r2SCAN run on S diffusion along the Σ5 (310)[001] symmetric tilt grain boundary in fcc Ag (remark: this method missed its lab check; may depend on the cell's width) finished: activation energy Q for diffusion parallel to [1-30], incl. any defect formation = 0.84 eV, activation energy in the easiest direction minus the bulk value = -0.74 eV, effective boundary activation energy with segregation, Qgb + E_seg, minus the bulk activation energy (lowest-Q direction) = -1.30 eV
PBEsol run on Ru self-diffusion along the (21-31) twin boundary in hcp Ru (remark: the same calculation in r2SCAN missed its lab check) finished: activation energy Q for diffusion parallel to [-12-1-3], incl. any defect formation = 2.37 eV, activation energy including any defect formation (in the plane, perpendicular to [-12-1-3]) = 2.37 eV, activation energy in the easiest direction minus the bulk value = -3.20 eV
RPBE run on Al diffusion along the Σ17 (410)[001] symmetric tilt grain boundary in fcc Cu (remark: the same calculation in r2SCAN missed its lab check; may depend on the cell's width) finished: activation energy Q for diffusion parallel to [1-40], incl. any defect formation = 1.10 eV, activation energy in the easiest direction minus the bulk value = -1.09 eV, effective boundary activation energy with segregation, Qgb + E_seg, minus the bulk activation energy (lowest-Q direction) = -1.16 eV
RPBE run on Ir self-diffusion along the Σ5 (001) twist grain boundary in fcc Ir (remark: the same calculation in r2SCAN missed its lab check) finished: activation energy Q for diffusion parallel to [310], incl. any defect formation = 2.07 eV, activation energy Q for diffusion parallel to [-130], incl. any defect formation = 2.07 eV
PBEsol run on Cr diffusion along the Σ9 (221)[1-10] STGB in fcc Au (remark: the same calculation in r2SCAN missed its lab check) finished: activation energy Q for diffusion parallel to [1-10], incl. any defect formation = 1.17 eV, activation energy Q for diffusion parallel to [11-4], incl. any defect formation = 1.17 eV
RPBE run on Ga diffusion in fcc Al (bulk) (remark: the same calculation in r2SCAN missed its lab check) finished: activation enthalpy of diffusion, including any defect formation enthalpy = 1.17 eV
PBEsol run on Mo self-diffusion along the Σ11 (332)[1-10] symmetric tilt grain boundary in bcc Mo (remark: the same calculation in r2SCAN missed its lab check) finished: activation energy Q for diffusion parallel to [1-10], incl. any defect formation = 3.01 eV, activation energy Q for diffusion parallel to [11-3], incl. any defect formation = 2.70 eV, activation energy in the easiest direction minus the bulk value = -1.52 eV
r2SCAN run on W self-diffusion along the Σ13 (510)[001] symmetric tilt grain boundary in bcc W (remark: this method missed its lab check; a lower path may exist) finished: activation energy Q for diffusion parallel to [001], incl. any defect formation = 2.93 eV, activation energy Q for diffusion parallel to [1-50], incl. any defect formation = 5.19 eV, activation energy in the easiest direction minus the bulk value = -2.56 eV
r2SCAN run on C GB diffusion in fcc Rh (along the Σ3(111)[1-10] STGB) (remark: this method missed its lab check) finished: activation energy Q for diffusion parallel to [1-10], incl. any defect formation = 1.38 eV, activation energy Q for diffusion parallel to [11-2], incl. any defect formation = 1.38 eV, activation energy in the easiest direction minus the bulk value = -0.23 eV, effective boundary activation energy with segregation, Qgb + E_seg, minus the bulk activation energy (lowest-Q direction) = -0.23 eV
r2SCAN run on O migration along the Ti-terminated Cu(111)/TiN(111) coincidence interface, domain-matched at 4:3 surface unit cells, 30° twist, TiN carrying strains of -2.4% and -2.4% (remark: this method missed its lab check; an idealized interface) finished: activation energy Q for diffusion parallel to [-101], incl. any defect formation = 0.80 eV, activation energy Q for diffusion parallel to [1-21], incl. any defect formation = 0.80 eV, activation energy in the easiest direction minus the bulk value = 0.20 eV, effective boundary activation energy with segregation, Qgb + E_seg, minus the bulk activation energy (lowest-Q direction) = -2.86 eV